{"formula": "GaAlAs2", "sg": "P3m1", "case": "(11-20) surface, 6.0 Å film", "xc": "WC", "E_vac − E_VBM [eV]": 5.31}
{"formula": "ordered AlAs0.2Sb0.5P0.3", "sg": "Pm, no. 6", "xc": "PBEsol", "density [g/cm3]": 3.722, "avg. NN distance r_NN [Å]": 2.475, "unit-cell parameter a [Å]": 7.162, "lattice parameter b [Å]": 4.147, "c-axis lattice parameter [Å]": 17.01, "lattice parameter β (conventional cell) [deg]": 98.00}
{"formula": "zinc-blende HgSe", "sg": "F-43m", "case": "(110) surface, 8.8 Å film", "xc": "HSE06", "E_vac − E_VBM [eV]": 5.77, "experiment": "HgSe (F-43m): ionisation energy 5.8 eV (photoelectric threshold)"}
{"formula": "Sr2PH (11-20) surface", "sg": "P3m1, no. 156", "case": "6.6 Å film", "xc": "HSE06", "calculated band-gap energy [eV]": 1.59}
{"formula": "orthorhombic NiGe (100) surface", "case": "7.9 Å film", "xc": "LDA", "avg. NN distance r_NN [Å]": 2.322, "film thickness t from the outermost nuclear positions [Å]": 7.063, "minimum nearest-neighbour distance [Å]": 2.287}
{"formula": "δ-TiN (001) surface", "case": "12.7 Å film", "xc": "PBEsol", "WF [eV]": 3.02, "experiment": "TiN (Fm-3m): work function 4.5 eV"}
{"formula": "Ga6P2AsSb3", "sg": "Pm", "case": "neutral As-on-P antisite (site 1 of 2), 24-atom cell", "xc": "PBE+D3(BJ)", "calculated energy gap between occupied and unoccupied states [eV]": 0.000}
{"formula": "GeSi4C", "sg": "P3m1", "case": "neutral Si vacancy (site 2 of 4), 24-atom cell, from the pure elements", "xc": "r2SCAN", "energy of formation [eV]": 3.49}
{"formula": "SnGeSi", "sg": "P3m1, no. 156", "case": "As_{Ge} defect (next to 1 Ge and 3 Sn), 1 in 8", "xc": "PET-MAD-S 1.6 (machine-learned potential)", "substitution energy E_sub [eV]": -0.10}
{"formula": "hexagonal MoP (11-20) surface", "case": "9.6 Å film", "xc": "LDA", "remark": "doubtful: it includes the strain energy of another functional's geometry", "surface energy per unit area [J/m²]": 2.84}
{"formula": "ordered Ga0.5Al0.5Se0.75S0.25", "sg": "P3m1, no. 156", "case": "Cl_{Se} defect (site 5 of 6), 1 in 18", "xc": "HSE06", "calculated widest gap in the density of states around E_F [eV]": 1.505, "calculated energy gap between occupied and unoccupied states [eV]": 0.000}
{"formula": "Pb3S2Se (10-10) surface", "sg": "P-3m1, no. 164", "case": "3.7 Å film", "xc": "PBEsol", "electron affinity (EA) [eV]": 3.66}
{"formula": "ordered PtGe0.5Si0.5 (010) surface", "sg": "P21/m, no. 11", "case": "5.5 Å film", "xc": "PBE", "remark": "doubtful", "density of states at the Fermi energy [states/eV per atom]": 0.447}
{"formula": "InGaP2", "sg": "R3m", "case": "Sn substituting for In (site 1 of 2), 1 in 8", "xc": "PW91", "calculated widest gap in the density of states around E_F [eV]": 0.777, "calculated energy gap between occupied and unoccupied states [eV]": 0.000, "experiment": "InGaP2 (phase not stated): band gap 1.83 eV (p-type layer in tandem cell)"}
{"formula": "W3Ta", "sg": "Cmmm, no. 65", "xc": "PBEsol", "bulk modulus K [GPa]": 298}
{"formula": "vacancy-ordered double perovskite SnCs2Cl6 (111) surface", "sg": "Fm-3m, no. 225", "case": "17.9 Å film", "xc": "HSE06@PBE", "electron affinity (EA) [eV]": 3.75}